Computed values

We ran GGA-PBEsol on a neutral vacancy on the Cu sublattice in Sc3Cu2Ga9 (Immm, No. 71) (42-atom supercell) and found that its density of electronic states g(E) within roughly 0.4 eV on either side of the Fermi level is 0.355 states/eV per atom. When BaSrCdPBi (0 1 0) (Cmc21, No. 36) (17.0 Å thin film) is calculated with HISS, the calculated minimum direct energy gap is 0.424 eV. We ran optPBE-vdW on Au2CuSn3 (P21/m, No. 11) and found that its density of electronic states g(E) within roughly 0.4 eV on either side of the Fermi level is 0.360 states/eV per atom. When Y4Si3Ge3 (Cm) is calculated with MS2, the density of electronic states g(E) within roughly 0.4 eV on either side of the Fermi level is 0.332 states/eV per atom.